First-principles data

Calculations on Ti2NiIrCu2Ga2 (P-4m2) with r2SCAN yield a L* (CIELAB colour) of 76, an a* value of 1, a yellowness (b*) of 5 and a CIELAB chroma of 5. With r2SCAN, we obtain for MgPt2Sn2 (C2/m) a L* (CIELAB colour) of 78, an a* value of -1, a yellowness (b*) of 1 and a CIELAB chroma of 2. With r2SCAN, we obtain for ScRuIn2 (Cmcm) a L* (CIELAB colour) of 78, an a* value of -1, a yellowness (b*) of -1 and a CIELAB chroma of 1. With r2SCAN, we obtain for Ir2HfAl (I4/mmm) a L* (CIELAB colour) of 76, an a* value of 7, a yellowness (b*) of 3 and a CIELAB chroma of 8. With r2SCAN, we obtain for L12 PuPd3 a L* (CIELAB colour) of 74, an a* value of -2, a yellowness (b*) of -4 and a CIELAB chroma of 5. Calculations on Y3Ni5Si (Imma) with r2SCAN yield a L* (CIELAB colour) of 77, an a* value of 2, a yellowness (b*) of 4 and a CIELAB chroma of 4. Calculations on Y6Pt2In (Immm) with r2SCAN yield a L* (CIELAB colour) of 77, an a* value of 0.00, a yellowness (b*) of 6 and a CIELAB chroma of 6. Calculations on MgPt12B4 (Im-3) with r2SCAN yield a L* (CIELAB colour) of 81, an a* value of -2, a yellowness (b*) of 12 and a CIELAB chroma of 12. With r2SCAN, we obtain for CoNi2Pd (P4/mmm) a L* (CIELAB colour) of 87, an a* value of 3, a yellowness (b*) of 4 and a CIELAB chroma of 5. Calculations on HfTa2Sb (Cmcm) with r2SCAN yield a L* (CIELAB colour) of 75, an a* value of 2, a yellowness (b*) of 3 and a CIELAB chroma of 4. Calculations on BaPtGe3 (I4mm) with r2SCAN yield a L* (CIELAB colour) of 76, an a* value of 2, a yellowness (b*) of -2 and a CIELAB chroma of 3. Calculations on CaLaPtZn (Amm2) with r2SCAN yield a L* (CIELAB colour) of 77, an a* value of 10, a yellowness (b*) of 8 and a CIELAB chroma of 13. With r2SCAN, we obtain for Gd2FeCo2 (Immm) a L* (CIELAB colour) of 77, an a* value of 1, a yellowness (b*) of 0.00 and a CIELAB chroma of 1. Calculations on Ca2Ni3Cu4 (Fmmm) with r2SCAN yield a L* (CIELAB colour) of 81, an a* value of 0.00, a yellowness (b*) of 6 and a CIELAB chroma of 6. Calculations on VNiZn (I4mm) with r2SCAN yield a L* (CIELAB colour) of 79, an a* value of -4, a yellowness (b*) of -1 and a CIELAB chroma of 4. With r2SCAN, we obtain for MgFe3Rh4 (R-3m) a L* (CIELAB colour) of 82, an a* value of -1, a yellowness (b*) of -2 and a CIELAB chroma of 2. Calculations on Hf2PdPt3 (P4mm) with r2SCAN yield a L* (CIELAB colour) of 68, an a* value of 3, a yellowness (b*) of -1 and a CIELAB chroma of 3. Calculations on PtAu6Zn10 (P-31m) with r2SCAN yield a L* (CIELAB colour) of 88, an a* value of 0.00, a yellowness (b*) of 4 and a CIELAB chroma of 4. Calculations on La2Pt3Ge (Fmmm) with r2SCAN yield a L* (CIELAB colour) of 73, an a* value of 7, a yellowness (b*) of 0.00 and a CIELAB chroma of 7. With r2SCAN, we obtain for MgNi2Ga2 (P4/mbm) a L* (CIELAB colour) of 79, an a* value of 3, a yellowness (b*) of 10 and a CIELAB chroma of 11. Calculations on AgNiF4 (Cmmm) with r²SCAN+U yield a L* (CIELAB colour) of 38, an a* value of -3, a yellowness (b*) of 2 and a CIELAB chroma of 4. With r2SCAN, we obtain for Y2ScZn (Imm2) a L* (CIELAB colour) of 76, an a* value of -1, a yellowness (b*) of -2 and a CIELAB chroma of 2. Calculations on Nb4SiC2 (Cmcm) with r2SCAN yield a L* (CIELAB colour) of 80, an a* value of 1, a yellowness (b*) of 6 and a CIELAB chroma of 6. Calculations on Y6Ir2In (Immm) with r2SCAN yield a L* (CIELAB colour) of 78, an a* value of -3, a yellowness (b*) of 6 and a CIELAB chroma of 7. Calculations on AuIn (Cmcm) with r2SCAN yield a L* (CIELAB colour) of 91, an a* value of 0.00, a yellowness (b*) of -1 and a CIELAB chroma of 1. Calculations on PrRh3B2 (P6/mmm) with r2SCAN yield a L* (CIELAB colour) of 77, an a* value of 4, a yellowness (b*) of 6 and a CIELAB chroma of 7. Calculations on GaAl2 (Fddd) with r2SCAN yield a L* (CIELAB colour) of 97, an a* value of 0.00, a yellowness (b*) of 0.00 and a CIELAB chroma of 0.00. Calculations on Y3NiIn3Ga2 (P-62m) with r2SCAN yield a L* (CIELAB colour) of 76, an a* value of 6, a yellowness (b*) of 1 and a CIELAB chroma of 6. Calculations on Ni2Pd (I4/mmm) with r2SCAN yield a L* (CIELAB colour) of 87, an a* value of 2, a yellowness (b*) of 6 and a CIELAB chroma of 6. With r2SCAN, we obtain for BaOs4Sb12 (Im-3) a L* (CIELAB colour) of 76, an a* value of 0.00, a yellowness (b*) of -1 and a CIELAB chroma of 1. Calculations on ScRuGe (P-62m) with r2SCAN yield a L* (CIELAB colour) of 75, an a* value of 5, a yellowness (b*) of -1 and a CIELAB chroma of 5. Calculations on Sr2Cu2SbAs (P-6m2) with r2SCAN yield a L* (CIELAB colour) of 76, an a* value of -3, a yellowness (b*) of 3 and a CIELAB chroma of 4.